Calculated properties

We ran GGA-PBEsol on the band of the bend of OH bonded to two Hf (the 3rd highest in wavenumber of 4 such; one mode per cell) at the reacting site after the step O-H* + RuCp2 → O-Ru(C5H5)* + CpH on hydroxylated (1̄11) surface of monoclinic HfO₂ with 2.3 terminal OH/nm² and 2.3 bridging OH/nm² (cell area 1.3 nm²) (remark: such values missed their lab check in r2SCAN+rVV10; the product may have lower forms) and found that its harmonic wavenumber is 796 cm-1.
We ran rev-vdW-DF2 on the band of the antisymmetric Mo-N stretch of NH bonded to two Mo and N (mixed with the skeletal bend at NH bonded to two Mo and N; Mo-N stretch of NH2 bonded to Mo and N; one mode per cell) at the reacting site after the step N2H4 → NHNH2* + H* (N2H4 dissociates at a bond to H) on adsorbate-free Mo(110) (cell area 1.1 nm²) (remark: such values missed their lab check in r2SCAN+rVV10; the product may have lower forms) and found that its harmonic wavenumber is 380 cm-1.
When a surface Zr atom (bonded to 6 O, and to O of the adsorbate; 1.8 Å below the adsorbate-free surface's top heavy atom) beside the adsorbed product of the step O-Zr(C5H5)(NMe2)2* + O3 → O-Zr(C5H5)(NMe2)(NMeCH2-OOOH)* (earlier: ZrCp(NMe2)3 binds at O-H and loses NMe2 as HNMe2) on hydroxylated monoclinic ZrO2(-111), with 4.5 bridging OH per nm² (coverage 0.75 per nm²) is calculated with r2SCAN ΔSCF on r2SCAN+rVV10 geometries (remark: its lab check passed, but had no case like this; the product may have lower forms; less sure for a transition metal in a compound), the core-level Zr 3d5/2 binding-energy shift (relative to the substrate's own line) is 0.23 eV, the initial-state part of the Zr 3d5/2 shift (relative to the substrate's own line) is 0.21 eV and the final-state (screening) part of the Zr 3d5/2 shift (relative to the substrate's own line) is 0.02 eV.
We ran r2SCAN+rVV10 on orthorhombic antipolar ZrO₂ (space group No. 61, Pbca) containing uncompensated oxygen vacancies on 3.12% of the O sublattice (epitaxially constrained to the polar phase's 0% biaxially strained (111) plane, in its own most stable orientation, Zr₃₂O₆₂ cell) and found that its effective coordination number of Zr is 6.6, its mean bond length of Zr is 2.148 Å, its effective coordination number of O is 3.4 and its mean bond length of O is 2.146 Å.